Simulation summary

Q: What does PBE0-D3(BJ) on r2SCAN+rVV10 geometries give for the reaction Hf-O + H2 → Hf-H + H-O of one molecule with one Hf-O bond in Hf₂Si₂O₅N₂ with an amorphous structure (at one 1.96 Å bond picked for a low transition state, with the attacked Hf bonded to 4 O and 2 N, and the leaving O to 1 Si and 1 Hf at an angle of 131° to the bond) (remark: the same calculation in r2SCAN+rVV10 missed its lab check on reaction energies; a learned potential made the glass; other bonds change too; the search is unsure in glasses with a metal; the attacked bond doesn't fully break)?
A: The net reaction energy E_rxn (reference: molecule in vacuum and empty glass matrix, negative values favorable) is 0.66 eV.

Q: What does LAK on r2SCAN geometries give for a Zn atom (bonded to 4 O; to 5 O without the defect; 2.23 Å from the defect) at an O vacancy (charge +2; the missing O was bonded to 4 Zn; nearest metals Zn at 2.0 Å, Zn at 2.2 Å, Zn at 2.6 Å, Zn at 2.9 Å and Zn at 3.3 Å) in a-Ga-Zn-O (cation ratio Ga:Zn = 1:5) (remark: such values missed their lab check; a learned potential made the glass)?
A: The ⁶⁷Zn quadrupolar coupling constant C_Q is 10.5 MHz.

Task: estimate the rev-vdW-DF2 result for the band of the antisymmetric N-H stretch of weakly hydrogen-bonded NH2 bonded to Hf and Si (the lower in wavenumber of 2 such; one mode per cell) at the reacting site after the step N-H* + N-Hf(NH2)3* → (N)2Hf(NH2)2* + NH3 (earlier: HfCl4 binds at N-H and loses Cl as HCl, then NH3 replaces the grafted group's Cl with NH2, releasing HCl (three times)) on β-Si₃N₄(0001) surface terminated with 6.0 NH₂ and 6.0 NH per nm² (1.5 nm² surface cell) (remark: not checked against measurements; the product may have lower forms).
Answer: out-of-plane IR intensity per cell 6.1 km/mol

Q: What does r2SCAN meta-GGA give for a Zn atom (bonded to 4 O; 3.33 Å from the defect) at an O vacancy (charge 0; the missing O was bonded to 1 Ga and 2 Zn; nearest metals Ga at 1.5 Å, Zn at 1.5 Å, Zn at 1.9 Å, Ga at 3.0 Å and Zn at 3.3 Å) in a-Ga-Zn-O (cation ratio Ga:Zn = 1:2) (remark: not checked against measurements; a learned potential made the glass; with the core hole its sign may differ)?
A: The initial-state chemical shift of the Zn 1s binding energy from its mean in the defect-free film is 0.01 eV and the Zn 1s binding energy shift in the initial-state approximation, relative to the same atom without the defect is -0.07 eV.

Q: What does r2SCAN meta-GGA give for NZr in Fm-3m (stretched along [111], otherwise unconstrained)?
A: The [1-10] lateral strain at a longitudinal tensile strain of 15% is -3.2 % and the [1-10] lateral strain at a longitudinal tensile strain of 17.5% is -3.5 %.

Task: estimate the PBEsol (partly with r2SCAN force constants) + T-matrix and Boltzmann transport result for titanium on the gallium site in GaInO₄Zn in R3m (ordered host, 1×10²⁰ defects per cm³ in charge state +1, at 300 K, within the RTA, excluding free-carrier scattering) (remark: the same calculation in r2SCAN missed its lab check on dopants that give free carriers; the defect's scattering is probably a little low; the real, disordered material conducts heat much less well).
Answer: phonon mean free path (MFP) at which cumulative κ reaches 50% of the total 160 nm

Q: What does r2SCAN meta-GGA give for Mg on Ga's site next to Si on Ga's site in zinc-blende GaAs in F-43m (charge 0, Cs symmetry, local vibrational mode: the 2nd highest of 6)?
A: The ν_harm is 374 cm^-1, the harmonic frequency calculated in the 64-atom host supercell with one k-point is 372 cm^-1 and the wavenumber ν̃ in the harmonic approximation (Si-30 replacing Si-28 on the defect's Si site) is 364 cm^-1.

Q: What does r2SCAN+rVV10 give for a lone Pt adatom on Cl/Si(111) with every first-layer Si atom bearing one Cl (remark: the saddle lies beneath the surface)?
A: The shortest adatom–Si bond length at the saddle point of the hop with the lowest activation energy is 2.35 Å, the zTS − z_top(clean) for the lowest-barrier hop is -3.26 Å and the absolute value of the Hirshfeld-projected spin moment on the adatom, easiest-hop TS is 0.00 μB.

Task: estimate the GGA-PBEsol result for TiO₂:Gd,Ta (rutile, 1 Gd_Ti + 1 Ta_Ti in 16 f.u.) (energetically most favorable arrangement found, stress-free monoclinic cell (Cm), referred to ideal rutile axes with a ≤ b) (remark: the same calculation in r2SCAN+rVV10 missed its lab check; the rutile cell can't hold a distortion that may lower it; functionals disagree on how polar it is; the cell is polar, so this may be a frozen ferroelectric's response; undoped rutile TiO2 comes out much too soft).
Answer: polar soft-mode frequency ωSM along a 39 cm^-1, soft-mode frequency ωs in the b direction 39 cm^-1, c-axis soft-mode frequency 64 cm^-1, relative contribution of the soft mode to the lattice dielectric constant along a 0.11, relative weight of the soft mode in the phonon part of the permittivity (E ∥ b) 0.11 and relative weight of the soft mode in the phonon part of the permittivity (E ∥ c) 0.28

Task: estimate the harmonic transition-state theory on r2SCAN+rVV10//rev-vdW-DF2 result for the surface reaction Si₃H₈* → SiH₃SiH₂SiH₂* + H* over PtSi(011), Si-terminated, axes b < a < c, with a preadsorbed F density of 5.1 per nm² (supercell area of 1.58 nm²) (remark: the same calculation in rev-vdW-DF2 missed its lab check on clean surfaces' barriers; it may split as it lands).
Answer: log10 of the forward rate coefficient in s⁻¹ at 200 °C 8.0, log10 of the forward rate coefficient in s⁻¹ at 300 °C 8.7 and log10 of the forward rate coefficient in s⁻¹ at 400 °C 9.1

Task: estimate the harmonic transition-state theory on RPBE//rev-vdW-DF2 result for the reaction CHNH2* → NH2* + CH* on Al/Cu-terminated η2-CuAl(001) (axes b < c < a).
Answer: log10 of the forward rate coefficient in s⁻¹ at 200 °C 4.4, log10 of the forward rate coefficient in s⁻¹ at 300 °C 6.1, log10 of the forward rate coefficient in s⁻¹ at 400 °C 7.3 and log10 of the site-normalized backward rate constant in s⁻¹ at unit coverages, 300 °C -1.5

Task: estimate the HSE06 on r2SCAN geometries result for an O atom (bonded to 1 In and 2 Ga; 3.11 Å from the defect) at an O vacancy (charge 0; the missing O was bonded to 2 In and 1 Ga; nearest metals Ga at 1.6 Å, In at 1.9 Å, In at 2.6 Å, Ga at 3.1 Å and In at 3.6 Å) in a-In-Ga-O (cation ratio In:Ga = 2:1) (remark: such values missed their lab check; a learned potential made the glass).
Answer: NQCC C_Q for ¹⁷O 4.94 MHz

Q: What does ωB97X-D3(BJ) give for the gas-phase oxygen transfer Ir(acac)(cod) + N2O → IrO(acac)(cod) + N2 (acac: acetylacetonate, cod: 1,5-cyclooctadiene)?
A: The entropy of activation at 298 K and 1 bar relative to the separated reactants on the triplet path is -135.2 J/(mol K) and the zero-point correction to the triplet barrier height measured from the separated reactants is -6.8 kJ mol⁻¹.

Task: estimate the r2SCAN meta-GGA result for OZn in P6₃mc (B4 structure, compression ∥ [2-1-10], uniaxial stress state) (remark: past the first instability in r2SCAN).
Answer: length of the most stretched Zn–O bond at 14% compressive strain 1.960 Å, length of the most stretched Zn–O bond at 16% compressive strain 1.959 Å, length of the most stretched Zn–O bond at 18% compressive strain 1.959 Å, length of the most stretched Zn–O bond at 20% compressive strain 1.958 Å, length of the most stretched Zn–O bond at 22% compressive strain 1.960 Å and length of the most stretched Zn–O bond at 24% compressive strain 1.959 Å

Q: What does HSE06 on r2SCAN geometries give for P63mc AlN containing 3.0×10²¹ cm⁻³ of S_N substitutional defects (6.25% of N sites) (neutral dopants in a periodic supercell, undoped r2SCAN lattice parameters, without SOC) (remark: not checked against measurements)?
A: The mean energy of the minority-spin S p level in the valence band (above the valence band edge) is 0.000 eV, the bottom of the minority-spin S p level in the valence band (above the valence band edge) is -0.060 eV, the top of the minority-spin S p level in the valence band (above the valence band edge) is 0.14 eV, the filling of the minority-spin S p level in the valence band is 100 % and the share on S of the minority-spin S p level in the valence band is 29 %.

Task: estimate the rev-vdW-DF2 result for the band of the rock of NH2 bonded to Al (mixed with the wag of NH2 bonded to Al; the lower in wavenumber of 2 such; one mode per cell) at the reacting site after the step N-H* + Hf(NMe2)4 → N-Hf(NMe2)3* + HNMe2 on AlN(10-10) with all Al on-top sites singly occupied by NH₂ and all N on-top sites by H (0.9 nm² surface cell) (remark: the product may have lower forms; less sure, as it couples to atoms that were held).
Answer: ν̃_harm 647 cm^-1

Q: What does r2SCAN ΔSCF on r2SCAN+rVV10 geometries give for a C atom (bonded to 3 H and N; one of 6 alike) of intact adsorbed HfCp(NMe2)3 on clean (110) surface of molybdenum (0.89 nm⁻² coverage) (remark: not checked against measurements; partly dissociated, with a bond stretched by over 18%)?
A: The initial-state part of the C 1s shift (relative to C bonded to 3 H and N in gaseous HfCp(NMe2)3, after adding the adsorbate-free surface's work function) is 1.35 eV.

Task: estimate the binary-encounter-Bethe (BEB) theory on Hartree-Fock orbitals with an ωB97M-V threshold result for gaseous AsH2(NHMe) (name: (methylamino)arsine) (remark: this method missed its lab check).
Answer: peak electron-impact TICS 9.95 Å²

Task: estimate the DD-PBE0 on HSE06 geometries result for Tc on Sn's site in rutile SnO2 in P42/mnm (charge +1, spin 1, about C2h symmetry, nucleus: Sn with 6 O at 2.05 to 2.13 Å, 3.2 Å from the atom with the most spin, mean of 2 alike).
Answer: spin-up minus spin-down electron count in the atom's Voronoi cell 0.014 electrons

Q: What does r2SCAN+rVV10 give for the etch step (*O)3SiF + FNO(g) → (*O)2SiF2 + *ONO (FNO breaking the Si-O back bond) on a-SiO₂ with a surface fluorine concentration of 4.1 at./nm² (at the Si atom initially bonded to one F (1.56 Å) and three O (1.61, 1.62, 1.64 Å), 1.64 Å bond cleaved, 1.45 nm² surface cell) (remark: one patch of a glass that a learned potential made; one site of one small amorphous model; the surface is metastable, as it has a lower form)?
A: The zero-point energy correction to the barrier relative to the adsorbed reactant is -0.01 eV, the zero-point energy difference, transition state minus isolated reactants is 0.03 eV, the ΔZPE for reactant adsorption is 0.04 eV and the ZPE correction to the reaction energy (separated reactants → product) is 0.02 eV.

Task: estimate the ωB97M-V//ωB97X-D3(BJ) result for the gas-phase ligand exchange via proton transfer IrF₆ + CH₃C(O)OH → Ir(CH₃C(O)O)F₅ + HF (remark: this method missed its lab check on transition metals' reaction enthalpies; strong spin-orbit coupling is left out).
Answer: enthalpy of reaction at 298 K 13.0 kJ mol⁻¹, molar Gibbs energy change on reaction at 100 °C and a pressure of 1 bar 14.8 kJ mol⁻¹, molar Gibbs energy change on reaction at 200 °C and a pressure of 1 bar 15.4 kJ mol⁻¹, molar Gibbs energy change on reaction at 300 °C and a pressure of 1 bar 15.9 kJ mol⁻¹ and molar Gibbs energy change on reaction at 400 °C and a pressure of 1 bar 16.2 kJ mol⁻¹

Task: estimate the PBEsol + defect scattering theory result for S on Si's site near Si on Ti's site in TiSi2 in Fddd (with a the shortest axis and c the longest) (remark: not checked against measurements).
Answer: Tr(Δρ0)/(3c) (c → 0) 30.8 μΩ cm per at.%

Q: What does LAK on r2SCAN geometries give for an O atom (bonded to 3 In and 1 Zn; 3.19 Å from the defect) at an O vacancy with one H 3.7 Å away (charge +1; as H on metal; the missing O was bonded to 3 In and 1 Zn; the metals nearest to the vacant site are Zn at 1.6 Å, In at 2.1 Å, In at 2.6 Å, Zn at 3.0 Å and In at 3.0 Å) in amorphous In-Ga-Zn-O (In:Ga:Zn = 5:1:3) (remark: such values missed their lab check; a learned potential made the glass)?
A: The NQCC C_Q for ¹⁷O is 1.76 MHz.

Task: estimate the transition-state theory on RPBE with PBEsol's prefactor result for a lone Mg adatom on stepped Hf(0001) at the B step (triangular microfacet) (remark: the same calculation in r2SCAN+rVV10 missed its lab check on barriers; the program warned about an electronic state).
Answer: hopping rate per path for step descent at 25 °C 3.7 s⁻¹, hopping rate per path for step descent at 100 °C 930 s⁻¹, hopping rate per path for step descent at 250 °C 510000 s⁻¹ and hopping rate per path for step descent at 400 °C 1.7e+07 s⁻¹